ordered Sr$_{0.25}$Ca$_{0.75}$Cl$_2$ (space group Pm$\bar{3}$m, #221); GGA-PBEsol; atomic volume: 25.1 Å^3/atom
AuTa (space group P4/mmm, #123); r²SCAN; crystal density: 18.13 g/cc; mean nearest-neighbour (NN) spacing: 2.885 Å; length of lattice vector a: 2.885 Å; lattice parameter c: 4.158 Å; avg. NN distance at the Au site (12 neighbors): 2.903 Å
Al$_2$B$_6$N$_5$P$_3$ (space group P3m1, #156), ε$_{biax}$ = -3% in the (0001) plane; GFN1-xTB (tight binding); atomic volume: 9.3 Å^3/atom
ordered Sn$_{0.25}$Si$_{0.125}$Ge$_{0.625}$ (space group Cm, #8), ε$_{biax}$ = +1% in the (001) plane; GGA-PBEsol; total energy per atom referenced to zero strain: 1.706 meV atom⁻¹; mean in-plane stress σ$_∥$ (positive = tensile): 1.115 GPa
Br$_4$Cs$_3$Fr (space group Cmmm, #65); B1WC; atomic volume: 47.7 Å^3/atom
PtZnZr (space group P$\bar{6}$2m, #189); GGA-PBEsol; atomic volume: 17.0 Å^3/atom
Fe5Ga (space group Cmmm), -0.8% biaxial strain in the (001) plane; HSE; net spin moment: 2.37 μB per atom
AuYTe2 (space group R3m); vdW-DF-C09; near-Fermi-level density of states (DOS, window half-width ≈ 0.2 eV): 0.560 states/eV per atom; average electron speed at the Fermi level: 1.960 10⁵ m/s
AcCuF$_6$ (space group C2/m, #12); r²SCAN; atomic volume: 12.7 Å^3/atom
ordered Ba$_2$Se$_{0.5}$S$_{2.5}$ (space group Cm, #8); GGA-PBEsol; lowest Γ-point phonon frequency excluding acoustic modes (imaginary reported as negative): 42.08 1/cm; mean high-frequency relative permittivity: 6.780; directionally averaged long-wavelength refractive index: 2.604
Ba2CoIn (space group R3m); PET-OMat-S (machine-learned potential); lowest Γ-point phonon frequency excluding acoustic modes (imaginary reported as negative): 45.86 1/cm
ScAl3N4 (space group Pm), +3% biaxial strain in the (100) plane; GGA-PBEsol; atomic volume: 11.6 Å^3/atom
ordered Sn$_{0.4}$Ge$_{0.6}$S$_{0.4}$Te$_{0.6}$ (space group Cm, #8), +0.5% uniaxial deformation along [100]; PET-MAD-S 1.6 (machine-learned potential); lowest Γ-point phonon frequency excluding acoustic modes (imaginary reported as negative): 37.29 1/cm
SnSi4C5 (space group P3m1); DFT-LDA; atomic volume: 11.2 Å^3/atom
Mn2GaBi3 (space group P-4m2); r²SCAN; lowest Γ-point phonon frequency excluding acoustic modes (imaginary reported as negative): -33.55 1/cm
Ir$_5$Mo (space group Cmmm, #65); PET-OMat-S (machine-learned potential); modulus of rigidity (Hill average): 197.3 GPa; aggregate Young's modulus Y (VRH): 492.7 GPa; Poisson's ratio from the Hill-averaged bulk and shear moduli: 0.248; longitudinal wave speed c$_L$ in a polycrystal: 5.432 km s⁻¹; polycrystalline transverse sound velocity: 3.142 km s⁻¹; θ$_D$ from the mean sound velocity: 424.5 K